Er-124 (Ba2ErCu4O8) by r2SCAN meta-GGA => 5p-projected electron count per Ba site in the occupied bands 5.9, occupied Ba 5p band center relative to the Fermi level -11.39 eV, 5d-projected electron count per Er site in the occupied bands 1.2, occupied Er 5d band center relative to the Fermi level -3.88 eV, 3d-projected electron count per Cu site in the occupied bands 9.2, occupied Cu 3d band center relative to the Fermi level -2.87 eV
Ba2Pd4Sn3Sb in P-4m2, tetragonal by r2SCAN meta-GGA => Im ε_inter at ħω = 0.5 eV 66, Im ε_inter at ħω = 0.75 eV 41, Im ε_inter at ħω = 1 eV 33, Im ε_inter at ħω = 1.25 eV 32, Im ε_inter at ħω = 1.5 eV 22, Im ε_inter at ħω = 2 eV 10
Nb6VAl in Cmmm, orthorhombic by r2SCAN meta-GGA => heat of formation -0.1 eV/atom
C15H15FN4O2S2 in P-1, triclinic by r2SCAN+rVV10 => mean atomic volume 10 Å³ per atom
ZnAl7 in Fm-3m, cubic by r2SCAN meta-GGA => volume-normalised absorption cross-section of a small spherical particle in water over 400–700 nm 3.0 μm²/μm³, volume-normalised absorption cross-section of a small spherical particle in water over 700–1350 nm 1.1 μm²/μm³
Ti6ZnSb in Pm-3 by r2SCAN meta-GGA => bulk modulus 113 GPa
Cs2VBr5Cl in Fmm2 by r2SCAN+U+rVV10 => b-axis hole effective mass 0.95 m_e, hole effective mass along the a axis 1.0 m_e, hole effective mass along the c axis 32 m_e
SrBiO2I in Cmcm, orthorhombic by r2SCAN + SOC => Eg (r2SCAN+SOC) 3.14 eV